Simulation summary

At the r2SCAN+U level, MnPaGe2O8 (space group No. 119) shows an ε2^inter(0.5 eV) of 2.1, an ε2^inter(0.75 eV) of 3.9, an ε2^inter(1 eV) of 5.2, an ε2^inter(1.25 eV) of 4.6, an ε2^inter(1.5 eV) of 2.7 and an ε2^inter(2 eV) of 0.85.

At the r2SCAN+rVV10 level, SrHfAs2 (space group No. 160) shows an ε2^inter(3 eV) of 7.5 and an ε2^inter(5 eV) of 8.9.

According to DFT (r2SCAN), Mg5Zn3 (space group C2/m) has an ε2^inter(0.5 eV) of 209, an ε2^inter(0.75 eV) of 124, an ε2^inter(1 eV) of 67, an ε2^inter(1.25 eV) of 40, an ε2^inter(1.5 eV) of 26 and an ε2^inter(2 eV) of 13.

According to DFT (r2SCAN), MgPd6Cu5 (space group Cmmm) has an ε2^inter(0.5 eV) of 20, an ε2^inter(0.75 eV) of 20, an ε2^inter(1 eV) of 20, an ε2^inter(1.25 eV) of 28, an ε2^inter(1.5 eV) of 30 and an ε2^inter(2 eV) of 19.

At the DFT (r2SCAN) level, Sr6In5Ga (space group No. 65) shows an ε2^inter(3 eV) of 5.0 and an ε2^inter(5 eV) of 4.4.

At the DFT (r2SCAN) level, LaPtSnSi (space group P21/m) shows an ε2^inter(3 eV) of 14 and an ε2^inter(5 eV) of 7.9.

According to DFT (r2SCAN), Sc2PdGe3 (space group No. 8) has an ε2^inter(3 eV) of 16 and an ε2^inter(5 eV) of 9.4.

According to DFT (r2SCAN), PdCuAu2 (space group No. 123) has an ε2^inter(0.5 eV) of 21, an ε2^inter(0.75 eV) of 14, an ε2^inter(1 eV) of 12, an ε2^inter(1.25 eV) of 17, an ε2^inter(1.5 eV) of 19 and an ε2^inter(2 eV) of 15.